Simulation summary

| Compound | Symmetry | Case | Functional | Remark | Result |
|---|---|---|---|---|---|
| Li3NbO4 | I-42m | - | HSE06 | - | theoretical minimum vertical gap between the valence and conduction bands 6.98 eV; theoretical electronic band gap Eg with SOC included 6.96 eV |
| tetragonal Y₁₆PtSi₁₁ | P4̄, #81 | - | r2SCAN | - | compression modulus 73 GPa |
| tetragonal NaBiSe₂ | I4₁/amd, #141 | - | HSE06 with spin-orbit coupling | - | Eg,dir − Eg (HSE06+SOC) 0.00 eV; SOC-induced band gap narrowing (HSE06) 0.85 eV |
| trigonal Ca₇Cd₂Se₃S₆ | P3̄m1, #164 | (0001) facet | r²SCAN+rVV10 | may be polar | γ_surf 1.9 J/m2 |